First-principles data

When a surface Hf atom (bonded to 6 O, and to O of the adsorbate; 1.1 Å below the adsorbate-free surface's top heavy atom) beside intact adsorbed SiMe3(OMe) on bare m-HfO₂(1̄11) surface (coverage 0.76 per nm²) is calculated with r²SCAN ΔSCF on r²SCAN+rVV10 geometries (remark: its lab check passed, but had no case like this; less sure for a transition metal in a compound), the Hf 4f7/2 chemical shift referenced to the substrate's own Hf 4f7/2 line is 0.33 eV, the initial-state Hf 4f7/2 chemical shift referenced to the substrate signal is 0.28 eV and the final-state contribution to the Hf 4f7/2 core-level shift relative to the substrate peak is 0.05 eV.